| crystal | case | method | remark | E<sub>B</sub>(Ga 2p3/2) (adsorbate-free surface E<sub>vac</sub> = 0, calibrated to one experimental line) [eV] |
|---|---|---|---|---|
| clean GaAs(110) slab | surface Ga atom (bonded to 3 As, and to C of the adsorbate; 0.2 Å below the adsorbate-free surface's top heavy atom) beside intact adsorbed AlEt3, coverage 0.74 × 10¹⁴ cm⁻² | r2SCAN ΔSCF on r2SCAN+rVV10 geometries | its lab check passed, but had no case like this; partly dissociated, with a bond stretched by over 18%; its calibration, in a metal, may not carry over | 1121.40 |